Relaxed structures from a DFT study of interstitial Li at the P core of the perfect 60° dislocation in InP (F-43m)

They can include metastable forms and reference structures, such as a clean host or a free molecule. Learned potentials proposed many of the starting structures, and made any amorphous part.

The defect in the dipole's cell (In288LiP288, charge -1), relaxed in r2SCAN:
577
Lattice="19.6787 -20.5315 -0.9592 23.5939 20.5315 0.4259 0 0 16.707" pbc="T T T"
P 23.928 -3.848 -0.063
In 19.062 -2.978 -0.063
In 26.342 -2.992 -0.059
P 16.718 -3.885 0.042
P 21.712 -7.258 0.126
P 29.089 -7.187 0.138
In 24.12 -6.408 0.092
P 31.574 -3.564 0.094
P 21.507 -17.534 0.215
In 23.963 -16.655 0.21
P 24.133 -14.09 0.227
In 26.581 -13.262 0.23
P 26.642 -10.676 0.192
In 21.778 -9.818 0.203
In 29.076 -9.797 0.22
In 16.913 -6.426 0.211
In 31.517 -6.216 0.196
P 11.416 -0.624 0.233
In 16.803 -16.678 0.275
P 16.947 -14.123 0.342
In 19.343 -13.241 0.267
P 19.378 -10.685 0.265
In 14.623 -9.848 0.402
P 14.553 -7.317 0.414
In 34.194 -2.888 0.419
P 12.243 -10.71 0.538
In 12.064 -3.094 0.45
In 9.826 -6.614 0.643
P 42.124 -0.463 0.591
In 37.463 0.441 0.621
P 34.998 -0.409 0.701
P 7.412 -7.327 0.769
P 9.801 -4.119 0.799
P 37.999 2.962 0.775
In 5.348 -2.934 0.934
In 33.445 4.067 0.945
In 35.856 7.304 0.894
P 33.439 6.575 1.005
In 1.295 0.469 1.117
P 31.089 3.184 1.071
In 31.016 10.687 1.109
P 6.029 -0.448 1.15
In 8.548 0.398 1.19
P 9.21 2.898 1.199
In 28.659 7.355 1.177
P 28.619 9.88 1.21
In 11.796 3.607 1.278
P 11.776 6.249 1.257
P 26.31 6.428 1.304
In 14.19 7.21 1.322
P 14.209 9.822 1.259
P 21.486 9.813 1.344
In 16.644 10.674 1.327
In 23.881 10.695 1.309
P 16.724 13.257 1.331
P 23.949 13.251 1.348
In 26.341 14.151 1.3
P 16.86 2.953 1.44
In 26.448 3.882 1.356
P 19.117 6.388 1.383
In 21.521 7.252 1.37
In 19.168 14.096 1.37
P 19.402 16.658 1.441
P 26.541 16.701 1.397
In 21.853 17.547 1.443
P 14.953 -0.559 1.547
P 24.109 2.96 1.467
In 19.27 3.826 1.469
In 17.302 0.415 1.64
P 22.163 -0.464 1.721
P 29.314 -0.419 1.712
In 24.529 0.426 1.709
P 20.282 -3.852 2.044
In 22.665 -2.991 2.001
In 31.418 0.853 2.02
P 27.672 -3.801 2.065
In 15.512 -3.037 2.119
In 30.12 -2.9 2.121
P 25.373 -7.246 2.192
In 20.492 -6.404 2.209
In 27.797 -6.377 2.209
In 20.347 -16.66 2.31
In 22.937 -13.232 2.318
P 22.989 -10.668 2.293
P 30.278 -10.724 2.317
In 25.414 -9.821 2.274
P 18.111 -7.278 2.301
P 32.73 -7.162 2.307
P 17.928 -17.569 2.354
P 20.52 -14.102 2.35
In 15.803 -13.234 2.441
In 18.19 -9.825 2.358
P 15.806 -10.695 2.479
In 13.36 -6.481 2.514
In 35.201 -6.384 2.457
P 13.219 -3.956 2.522
P 35.394 -3.806 2.512
In 11.048 -9.908 2.642
In 37.905 -2.996 2.575
P 11.014 -7.399 2.713
P 38.555 -0.484 2.703
In 41.001 0.433 2.686
In 34.044 0.684 2.829
In 6.283 -6.441 2.876
In 8.769 -3.172 2.924
In 36.946 3.922 2.876
P 6.372 -3.906 3.001
P 34.553 3.168 3.011
P 37.01 6.45 2.967
In 32.257 7.377 3.109
P 2.437 -0.426 3.195
In 4.902 0.465 3.235
In 29.915 4.048 3.172
P 32.218 9.89 3.181
P 9.519 -0.733 3.293
P 5.47 2.992 3.253
In 7.979 3.798 3.287
P 8.103 6.38 3.284
P 29.867 6.558 3.252
In 10.57 7.189 3.334
In 13.007 10.748 3.333
In 27.443 10.727 3.311
P 13.144 2.848 3.39
P 27.643 3.016 3.449
P 15.455 6.368 3.426
In 25.113 7.284 3.396
P 17.863 9.811 3.421
P 25.067 9.834 3.39
In 20.281 10.669 3.434
P 27.48 13.265 3.375
In 22.777 14.116 3.445
In 13.556 0.278 3.486
In 15.564 3.785 3.501
In 22.899 3.841 3.543
P 22.736 6.396 3.461
In 17.877 7.236 3.463
P 20.363 13.234 3.455
P 23.009 16.673 3.522
In 25.425 17.591 3.498
P 20.519 2.965 3.576
P 18.55 -0.46 3.771
P 25.759 -0.47 3.831
In 20.925 0.424 3.777
In 28.078 0.503 3.764
P 23.928 -3.849 4.114
In 19.058 -2.978 4.113
In 26.341 -2.992 4.118
P 16.717 -3.886 4.227
P 21.712 -7.258 4.304
P 29.09 -7.189 4.314
In 24.12 -6.41 4.269
P 31.573 -3.565 4.27
P 21.509 -17.534 4.392
In 23.965 -16.658 4.385
P 24.135 -14.092 4.404
In 26.582 -13.257 4.408
In 19.342 -13.241 4.445
P 19.377 -10.685 4.443
P 26.642 -10.672 4.37
In 21.778 -9.818 4.38
In 29.079 -9.8 4.393
In 16.911 -6.425 4.391
In 31.518 -6.218 4.371
P 11.414 -0.635 4.428
In 16.802 -16.677 4.452
P 16.947 -14.122 4.52
In 14.622 -9.847 4.578
P 14.551 -7.316 4.589
In 12.061 -3.085 4.637
In 34.195 -2.891 4.593
P 12.243 -10.709 4.714
In 9.823 -6.619 4.821
P 42.132 -0.462 4.766
In 37.46 0.44 4.798
P 7.41 -7.331 4.945
P 34.994 -0.41 4.877
P 9.803 -4.13 4.977
P 37.999 2.961 4.951
In 5.35 -2.933 5.109
In 33.445 4.067 5.121
In 35.855 7.305 5.07
P 31.088 3.185 5.249
P 33.439 6.575 5.182
P 6.031 -0.448 5.324
In 8.556 0.39 5.348
In 1.306 0.467 5.287
In 31.014 10.684 5.286
P 9.21 2.897 5.374
P 11.775 6.256 5.433
In 28.659 7.353 5.353
P 14.21 9.825 5.436
P 28.618 9.878 5.386
In 11.792 3.615 5.455
In 26.448 3.882 5.532
P 26.31 6.427 5.48
In 14.191 7.213 5.498
In 21.521 7.253 5.547
P 21.487 9.814 5.52
In 16.644 10.676 5.504
In 23.882 10.696 5.485
P 16.726 13.259 5.508
P 23.949 13.252 5.524
In 19.17 14.097 5.547
In 26.341 14.152 5.476
P 16.865 2.956 5.618
P 24.109 2.959 5.643
In 19.272 3.826 5.647
P 19.119 6.389 5.559
P 19.405 16.659 5.617
P 26.542 16.701 5.574
In 21.856 17.549 5.619
P 14.927 -0.553 5.667
In 17.27 0.41 5.813
P 22.164 -0.465 5.899
P 29.315 -0.418 5.888
In 24.53 0.426 5.886
P 20.28 -3.852 6.221
P 27.671 -3.801 6.24
In 22.664 -2.992 6.178
In 31.417 0.856 6.204
In 15.503 -3.006 6.293
In 30.12 -2.899 6.299
P 25.374 -7.248 6.369
In 20.49 -6.402 6.386
In 27.797 -6.377 6.384
P 17.93 -17.569 6.531
In 20.349 -16.661 6.486
P 20.52 -14.102 6.527
In 22.938 -13.234 6.493
P 22.99 -10.669 6.47
P 30.278 -10.721 6.495
In 18.189 -9.824 6.536
In 25.415 -9.823 6.453
P 18.11 -7.277 6.479
P 32.729 -7.16 6.484
In 15.802 -13.232 6.618
In 35.201 -6.382 6.633
P 15.804 -10.692 6.656
In 13.362 -6.482 6.692
P 13.224 -3.961 6.7
P 35.392 -3.805 6.689
In 37.903 -2.996 6.749
In 11.048 -9.911 6.819
P 11.015 -7.403 6.89
P 38.555 -0.484 6.878
In 41.001 0.432 6.857
In 34.044 0.684 7.007
In 6.283 -6.441 7.051
In 8.773 -3.173 7.093
In 36.946 3.923 7.053
P 37.01 6.451 7.143
P 6.373 -3.906 7.176
P 34.553 3.168 7.188
In 29.914 4.049 7.349
In 32.256 7.376 7.286
P 2.437 -0.427 7.372
In 4.903 0.465 7.404
P 5.472 2.992 7.43
P 29.866 6.558 7.429
P 32.218 9.888 7.358
P 9.525 -0.733 7.464
In 7.982 3.798 7.455
P 8.104 6.38 7.461
In 10.569 7.194 7.505
In 27.444 10.727 7.487
In 13.007 10.751 7.508
In 13.557 0.267 7.626
P 13.146 2.844 7.561
P 27.643 3.015 7.626
P 15.456 6.369 7.602
P 22.737 6.396 7.637
In 17.878 7.236 7.639
In 25.114 7.285 7.573
P 17.863 9.811 7.597
P 25.067 9.834 7.566
In 20.282 10.669 7.61
P 20.363 13.234 7.632
P 27.481 13.265 7.551
In 22.777 14.116 7.621
In 15.563 3.785 7.674
In 22.902 3.841 7.72
P 23.009 16.672 7.699
In 25.426 17.59 7.673
P 20.523 2.966 7.752
P 18.546 -0.459 7.939
In 28.079 0.502 7.941
P 25.76 -0.471 8.008
In 20.921 0.424 7.951
P 23.929 -3.849 8.29
In 19.054 -2.976 8.289
In 26.342 -2.993 8.294
In 24.12 -6.409 8.445
P 16.711 -3.879 8.399
P 31.574 -3.564 8.447
P 26.643 -10.68 8.55
P 21.713 -7.258 8.479
P 29.089 -7.186 8.49
In 31.517 -6.216 8.549
P 21.511 -17.535 8.569
In 16.802 -16.677 8.627
In 23.969 -16.658 8.561
P 24.135 -14.093 8.582
In 26.584 -13.267 8.589
In 19.343 -13.242 8.62
P 19.378 -10.686 8.618
In 21.778 -9.818 8.556
In 29.075 -9.796 8.568
In 16.908 -6.419 8.566
P 11.418 -0.632 8.601
P 16.947 -14.123 8.695
In 14.621 -9.844 8.757
P 14.549 -7.312 8.77
In 12.065 -3.081 8.806
In 34.195 -2.888 8.772
P 12.243 -10.71 8.891
P 42.124 -0.463 8.94
In 9.825 -6.621 8.995
In 37.464 0.441 8.974
P 7.41 -7.331 9.12
P 9.809 -4.132 9.147
P 34.999 -0.409 9.054
P 37.999 2.962 9.128
In 35.856 7.304 9.247
In 5.348 -2.935 9.281
In 33.445 4.067 9.298
P 31.088 3.184 9.425
P 33.439 6.575 9.359
P 6.029 -0.449 9.499
In 8.553 0.393 9.506
In 1.295 0.469 9.457
P 9.216 2.895 9.546
In 28.658 7.353 9.531
In 31.015 10.684 9.462
In 11.797 3.617 9.617
P 11.776 6.258 9.606
P 14.21 9.827 9.611
P 28.618 9.878 9.563
In 26.448 3.882 9.709
P 19.121 6.389 9.735
P 26.31 6.427 9.657
In 14.193 7.216 9.672
In 21.523 7.253 9.723
P 21.487 9.814 9.697
In 16.645 10.677 9.68
In 23.883 10.696 9.662
P 16.725 13.26 9.684
P 23.949 13.252 9.701
In 19.169 14.097 9.723
In 26.341 14.151 9.652
P 26.541 16.7 9.75
P 14.927 -0.553 9.835
P 16.872 2.954 9.789
P 24.109 2.959 9.821
In 19.277 3.826 9.822
P 19.401 16.659 9.793
In 21.852 17.548 9.793
In 17.274 0.407 9.984
P 22.164 -0.465 10.072
P 29.314 -0.419 10.066
In 24.53 0.426 10.062
P 20.282 -3.853 10.393
P 27.672 -3.801 10.418
In 22.665 -2.991 10.353
In 31.419 0.853 10.373
P 25.374 -7.246 10.545
In 15.505 -3.004 10.47
In 30.121 -2.9 10.474
P 22.99 -10.668 10.646
In 25.413 -9.82 10.627
In 20.491 -6.403 10.561
In 27.797 -6.377 10.562
P 17.929 -17.569 10.707
In 20.347 -16.661 10.661
P 20.52 -14.102 10.703
In 22.937 -13.233 10.67
P 30.276 -10.714 10.67
In 18.19 -9.825 10.71
P 18.111 -7.278 10.651
P 32.73 -7.159 10.661
In 15.802 -13.234 10.794
P 15.805 -10.694 10.832
In 35.201 -6.382 10.81
In 13.36 -6.472 10.871
P 13.22 -3.947 10.881
P 35.395 -3.805 10.866
In 37.905 -2.996 10.928
In 11.049 -9.911 10.996
In 41.003 0.432 11.037
P 11.017 -7.402 11.066
P 38.556 -0.483 11.056
In 6.284 -6.442 11.226
In 34.044 0.684 11.182
In 36.946 3.922 11.23
P 6.379 -3.905 11.349
In 8.781 -3.182 11.259
P 37.01 6.45 11.321
P 34.552 3.168 11.365
P 2.418 -0.427 11.545
In 29.915 4.048 11.526
In 32.257 7.377 11.463
P 32.218 9.89 11.534
P 9.507 -0.727 11.639
In 4.87 0.474 11.555
P 5.478 2.99 11.61
In 8.002 3.773 11.638
P 8.107 6.362 11.646
P 29.867 6.558 11.605
P 13.158 2.862 11.73
In 10.561 7.204 11.666
P 25.067 9.834 11.744
In 27.444 10.727 11.664
In 13.008 10.753 11.684
P 27.481 13.266 11.728
In 13.589 0.29 11.798
P 27.643 3.016 11.803
In 15.582 3.792 11.844
P 15.46 6.373 11.776
P 22.736 6.396 11.815
In 17.883 7.239 11.814
In 25.113 7.284 11.75
P 17.864 9.813 11.774
In 20.283 10.669 11.786
P 20.362 13.234 11.808
In 22.775 14.116 11.797
In 25.418 17.588 11.845
P 20.522 2.965 11.931
In 22.901 3.841 11.898
P 23.003 16.672 11.874
P 18.552 -0.464 12.11
In 20.925 0.424 12.127
In 28.078 0.503 12.118
P 25.759 -0.47 12.184
P 23.928 -3.848 12.466
In 19.061 -2.979 12.463
In 26.341 -2.992 12.472
In 24.119 -6.408 12.622
P 16.719 -3.889 12.567
P 31.574 -3.564 12.624
P 21.508 -17.532 12.745
In 23.963 -16.658 12.736
P 26.642 -10.675 12.723
In 21.778 -9.818 12.733
In 29.076 -9.798 12.748
P 21.712 -7.258 12.656
P 29.089 -7.187 12.668
In 16.913 -6.427 12.74
In 31.518 -6.217 12.726
P 11.427 -0.631 12.731
In 16.802 -16.678 12.804
P 24.135 -14.093 12.757
In 26.582 -13.26 12.762
In 19.342 -13.241 12.797
P 19.378 -10.685 12.795
P 16.947 -14.123 12.872
In 14.622 -9.847 12.932
P 14.552 -7.315 12.942
In 34.196 -2.89 12.947
In 12.068 -3.092 12.999
P 12.243 -10.709 13.069
P 42.128 -0.462 13.12
In 9.827 -6.625 13.171
P 34.996 -0.41 13.23
In 37.462 0.439 13.151
P 7.41 -7.329 13.298
P 9.809 -4.132 13.321
P 37.998 2.961 13.305
In 35.856 7.305 13.424
In 5.332 -2.964 13.453
In 33.445 4.068 13.475
P 33.439 6.575 13.536
In 8.392 0.332 13.648
In 1.299 0.471 13.642
P 31.088 3.185 13.603
In 31.015 10.685 13.639
P 5.931 -0.457 13.679
P 9.236 2.833 13.744
In 28.659 7.354 13.707
P 28.619 9.879 13.74
In 11.844 3.727 13.769
P 11.777 6.315 13.787
P 26.31 6.427 13.834
P 14.213 9.836 13.79
In 23.88 10.693 13.839
In 26.335 14.145 13.828
In 26.449 3.882 13.886
P 19.117 6.386 13.913
In 14.213 7.229 13.851
In 21.52 7.25 13.901
P 21.484 9.811 13.874
In 16.649 10.681 13.858
P 23.944 13.248 13.878
P 16.727 13.262 13.862
In 19.17 14.099 13.901
P 26.525 16.694 13.926
P 14.936 -0.564 14.012
P 16.866 2.946 13.966
P 24.109 2.959 13.998
In 19.273 3.823 14.002
P 19.404 16.66 13.971
In 21.855 17.549 13.972
P 29.315 -0.418 14.242
In 17.284 0.399 14.155
In 24.53 0.426 14.239
P 22.164 -0.465 14.25
In 22.665 -2.992 14.531
P 20.282 -3.852 14.573
P 27.671 -3.8 14.594
In 15.522 -3.019 14.637
In 31.417 0.856 14.557
P 25.373 -7.246 14.722
In 20.492 -6.403 14.739
In 27.797 -6.377 14.739
In 30.12 -2.898 14.652
Li 11.132 0.876 14.749
In 20.346 -16.66 14.84
In 22.936 -13.233 14.846
P 22.989 -10.668 14.822
In 25.413 -9.82 14.805
P 18.112 -7.279 14.829
P 32.729 -7.159 14.839
P 17.928 -17.569 14.884
P 20.519 -14.102 14.88
P 30.276 -10.717 14.851
In 18.19 -9.826 14.888
In 15.803 -13.234 14.971
P 15.806 -10.694 15.008
In 13.364 -6.485 15.045
In 35.201 -6.382 14.988
P 35.393 -3.804 15.044
P 13.236 -3.959 15.057
In 37.904 -2.996 15.104
In 11.049 -9.909 15.173
P 11.016 -7.399 15.245
P 38.556 -0.484 15.233
In 41.002 0.432 15.214
In 6.28 -6.447 15.406
In 8.767 -3.208 15.434
In 34.045 0.684 15.36
In 36.946 3.922 15.406
P 6.363 -3.909 15.529
P 34.553 3.168 15.541
P 37.01 6.45 15.497
In 32.257 7.377 15.64
P 2.422 -0.425 15.731
In 29.915 4.05 15.703
P 32.218 9.891 15.711
P 9.482 -0.744 15.827
In 4.875 0.48 15.791
P 5.47 2.996 15.784
In 7.988 3.783 15.807
P 8.103 6.369 15.811
P 29.867 6.56 15.782
In 27.443 10.726 15.841
P 13.118 2.796 15.903
In 10.559 7.201 15.881
In 25.113 7.284 15.927
P 25.066 9.833 15.92
In 13.008 10.752 15.865
P 27.478 13.264 15.904
P 27.643 3.016 15.98
In 15.558 3.764 16.018
P 15.448 6.352 15.957
P 22.736 6.395 15.991
In 17.873 7.227 15.993
P 17.86 9.804 15.951
In 20.279 10.665 15.964
P 20.361 13.231 15.986
In 22.774 14.114 15.976
In 25.421 17.589 16.031
In 13.703 0.203 16.078
P 20.521 2.964 16.108
In 22.901 3.841 16.074
P 23.006 16.671 16.053
P 18.548 -0.462 16.292
In 20.924 0.423 16.304
In 28.079 0.502 16.294
P 25.759 -0.47 16.361
